PBEsol run on Eu2H3Cl (P-3m1), +2.4% (0001) biaxial strain, out-of-plane dimension fixed finished: mean distance to the nearest neighbour = 2.494 Å, shortest distance from Cl to its first shell of neighbours = 3.032 Å, longest distance from Cl to its first shell of neighbours = 3.278 Å
r2SCAN run on NiAgAs (F-43m) finished: volume = 16.3 Å³ per atom
HSE06 run on lithium metagermanate (Imm2) finished: electron effective mass = 0.47 electron masses
r2SCAN-L run on L12 triuranium silicide finished: density of states within about 0.2 eV of the Fermi level = 2.184 states/eV per atom, mean Fermi velocity = 1.726 10⁵ m/s
r2SCAN run on Ba2Y2O5 (C2/m) finished: hole mass (harmonic mean over directions) = 1.378 m_e, median energy of the optical transitions = 8.938 eV
r2SCAN+rVV10 run on Co3CuIn4 (P3m1) finished: largest spin moment on one atom = 2.043 μB
PBEsol run on Cs2AuAs (Cmcm) (remark: without LO-TO splitting) finished: highest zone-center phonon = 208 cm⁻¹
PBE0-1/3 run on C6H14N4O4S2 (P-1), at 0.5 GPa finished: calculated smallest direct gap = 5.155 eV
r2SCAN+SOC run on GdSH (P4/nmm) finished: magnetic moment = 2.33 μB per atom
MACE-MPA-0 (machine-learned potential) run on SnSi5 (Fmm2) finished: shear modulus (Hill average) = 23.50 GPa, Young's modulus (Hill average) = 62.94 GPa, Poisson's ratio (Hill average) = 0.339, Vickers hardness (empirical estimate) = 3.549 GPa, longitudinal speed of sound in a polycrystal = 5.673 km/s, transverse speed of sound in a polycrystal = 2.800 km/s
SCAN run on MgHgS2 (Pmc2_1) finished: electron effective mass = 0.19 electron masses
HSE06 run on Sr2Ca3Ir2 (C2/m) (remark: without LO-TO splitting) finished: highest zone-center phonon = 226 cm⁻¹
r2SCAN+D3(BJ) run on Ga8TeSe4S3 (P3m1), (0001)-plane biaxial strain: -0.8% finished: volume = 23.7 Å³ per atom
HSE06 run on CoPtNi2Si4 (Amm2), Amm2 ordering, 60% unlike pairs finished: calculated band gap = 0.00 eV
LDA run on PbBiPO6 (P312) finished: electron effective mass = 0.29 electron masses
PET-OMat-S (machine-learned potential) run on Ti5WCo4 (P4/mmm), under an applied pressure of 10 GPa finished: volume = 13.1 Å³ per atom